First-principles data

1. α-AlF3(11-20), reaction Al* + 3 F* + SiCl4(g) → Al vacancy + AlF2Cl(g) + SiFCl3(g) at a top Al atom (originally bonded to 5 F), 1.39 nm² cell: ωB97M-V//r2SCAN+rVV10 (remark: r2SCAN+rVV10 missed its lab check on which materials etch) ΔE<sub>overall</sub> per atom removed 3.74 eV
2. substitutional Si_(1−x)N_x (Fd-3m, x = 3.12%, [N] = 1.5×10²¹ cm⁻³), periodic array of neutral dopants, at the undoped r2SCAN lattice, site symmetry 3m, no spin-orbit coupling: TASK on r2SCAN geometries (remark: not checked against measurements; another form is close in energy, and other methods may prefer it; other states lie between the host-like edges) calculated Δ(E<sub>C</sub> − E<sub>V</sub>) on doping for the host-like band edges 0.050 eV
3. amorphous ternary oxide containing indium and gallium in a mole ratio of 3 to 1, In atom (bonded to 6 O; 3.92 Å from the defect) at an O vacancy holding one H (charge +1; as H on metal; the missing O was bonded to 1 In and 2 Ga; nearest metals Ga at 1.8 Å, Ga at 2.2 Å, In at 2.3 Å, In at 3.2 Å and Ga at 3.2 Å): r²SCAN (remark: such values missed their lab check, which had only other elements; a learned potential made the glass; the sign means little, as η is near 1) QCC C_Q for In-115 -178 MHz, asymmetry parameter of the nuclear quadrupole interaction 0.97
4. low-density amorphous InGaZnO<sub>4</sub> (5.24 g/cm³), Ga atom (bonded to 4 O; 3.21 Å from the defect) at an O vacancy holding one H (charge -1; as H on metal; the missing O was bonded to 2 Ga and 1 Zn; nearest metals Ga at 2.0 Å, Ga at 2.2 Å, In at 2.6 Å, Zn at 2.6 Å and Ga at 3.3 Å): HSE06 on r2SCAN geometries (remark: such values missed their lab check; a learned potential made the glass; it may ionize in a larger cell; metals trap two of the electrons, and in HSE06 such forms are almost never as stable as charge +1) C_Q (e²qQ/h) of ⁷¹Ga 22.0 MHz
5. gaseous CFBr2, name: dibromofluoromethyl radical: ωB97M-V//ωB97X-D3(BJ) cation relaxation energy (E<sub>relaxed</sub> − E<sub>neutral</sub> geometry) -0.89 eV, energy change on structural relaxation of the anion after vertical electron attachment -1.37 eV
6. amorphous Si<sub>3</sub>N<sub>4</sub> surface with 4.3 NH<sub>2</sub> nm⁻² and 4.3 NH nm⁻², MoCl5 adsorbed on a full inhibitor layer of 1,2,4-triazole (bound by triazole + NH2* → C2H2N3* + NH3; 3.4 per nm²), 1.16 nm² cell: r2SCAN+rVV10 (remark: not checked against measurements; one patch of a glass that a learned potential made; the slab has a lower form) energy of molecular adsorption, with negative values meaning bound -1.53 eV
7. the reaction Pt(PF3)4(g) + SiH4(g) → PtSi(s) + 4 PF3(g) + 2 H2(g): rev-vdW-DF2 (remark: this method missed its lab check, putting depositions too far uphill) electronic energy change of the reaction, ΔE 0.16 eV, reaction Gibbs energy at 200 °C with all gaseous species at partial pressures of 1 bar -2.91 eV, reaction Gibbs energy at 300 °C with all gaseous species at partial pressures of 1 bar -3.48 eV, reaction Gibbs energy at 400 °C with all gaseous species at partial pressures of 1 bar -4.05 eV
8. wurtzite GaN containing 25 at.% antimony relative to total cations, stress-free, one quasi-random Ga36Sb12N48 cell, single domain: r2SCAN+rVV10 C33 at fixed internal atomic coordinates 370 GPa